Computed values

| compound | space group | case | method | remark | result |
|---|---|---|---|---|---|
| AuS2Cl | C2221 | - | r2SCAN+D3(BJ) | doubtful | CBM effective mass 0.94 m₀ |
| TiWS2Se2 | Cm | - | rVV10 | - | formation energy from the elements -0.9 eV per atom |
| PdCuGa2 | P4/mmm | - | DFT-PBEsol | - | C13 138.2 GPa; C33 145.0 GPa; C44 48.02 GPa; VRH Poisson's ratio 0.426; speed of sound (longitudinal, polycrystalline) 4.245 km s⁻¹; transverse acoustic velocity vT in polycrystalline form 1.524 km s⁻¹ |
| Cs4In4PoTe3 | I4mm | - | DFT-r2SCAN | - | mean atomic volume 45 Å³ per atom |
| ScMnNiRh | Pmmm | - | PBEsol+DMFT | - | calculated bandgap 0.0 eV |
| SnCdS2 | P3m1 | - | DFT-PBEsol | - | calculated minimum direct energy gap 0.917 eV |
| ordered Ba0.2Sr0.8Te | C2/m | - | PBEsol+D3 | - | mh* (harmonic average over directions) 0.317 m₀ |
| InGa3BBi5 | R3m | - | DFT-PBEsol | - | formation energy from the elements 0.3 eV per atom |
| ordered AlP0.5As0.25Sb0.25 | Amm2 | -1.5% biaxial strain in the (001) plane | DFT-PBEsol | - | energy relative to the unstrained structure 3.668 meV per atom; mean in-plane normal stress in the tension-positive convention -1.691 GPa |
| CdZn2S2Se | I-4m2 | at 1 GPa | DFT-HSE06 | - | calculated minimum direct energy gap 2.495 eV |
| V2MoCr | F-43m | +3% biaxial strain in the (001) plane, other dimensions held | PET-OMat-S (machine-learned potential) | - | energy relative to the unstrained structure 34.01 meV per atom; mean in-plane normal stress in the tension-positive convention 12.68 GPa |
| ZnTiO3 | Cmc21 | - | rigid-ion Morse (force field) | doubtful: it relaxed to a cell whose proportions differ from the given one's by over 8% | bulk modulus B0 180 GPa |
| Ta4Mo | R-3m | - | r2SCAN+rVV10 | - | density of states within about 0.2 eV of the Fermi energy 1.000 states/eV per atom |
| Au2HgGeS2Te2 | Fmm2 | - | DFT-r2SCAN | - | mean atomic volume 27 Å³ per atom |
| ordered AlAs0.8Sb0.2 | R3m | - | HISS+SOC | - | calculated bandgap 1.2 eV |
| Ta3N | P-6m2 | - | DFT-PBEsol | - | formation energy from the elements -0.5 eV per atom |